Calculated properties

Formula	Symmetry	Case	Functional	Result	measured
hcp Rh	-	-	SCAN+rVV10	density of states within about 0.2 eV of the Fermi level 1.544 states/eV per atom	-
CdCl2-type CoCl2	R-3m	-	r2SCAN+SOC	largest spin moment on one atom 2.623 μB; largest orbital moment on one atom, in size 0.084 μB	ordered moment = 3.1 μB (rhombohedral, for Co, neutron diffraction)
C6H4ClP3	P-1	-	rVV10	computed band gap 0.63 eV	-
ordered Mg₁.₅Hg₀.₅Au	P4/mmm	-	r2SCAN	formation energy -0.50 eV/atom	-
CaZn	Pm-3m	-	HSE12s	computed band gap 0.00 eV	-
TaNb3S8	Imm2	-	SCAN+rVV10	density of states within about 0.4 eV of the Fermi level 0.646 states/eV per atom	-
Pt₃Pd₇	Amm2	-	PBEsol	density of states within about 0.2 eV of the Fermi level 1.919 states/eV per atom	-
Ce₂Pt₄ZnSn₃	P-4m2	-2.25% biaxial strain parallel to (110)	PBEsol	strain normal to the (110) plane 4.700 %	-
Ce₂Ru₂Al₂C	C2/m	uniaxially strained by -1.5% along [100]	r2SCAN+SOC	density of states within about 0.2 eV of the Fermi level 1.354 states/eV per atom; largest spin moment on one atom 0.674 μB; largest orbital moment on one atom, in size 0.245 μB	-
CaIn₂PbCl₆	R3	-	r2SCAN0	computed band gap 5.34 eV	-
In₂Al₅P₆As	R3m	-	r2SCAN	median energy of the optical transitions 4.970 eV	-
Hf₃Ta₃GeSi₂	P-62m	-	PET-OMat-S (machine-learned potential)	elastic constant C44 94.75 GPa; Poisson's ratio (Hill average) 0.311; longitudinal speed of sound in a polycrystal 4.606 km/s; transverse speed of sound in a polycrystal 2.412 km/s; elastic Debye temperature 306.9 K	-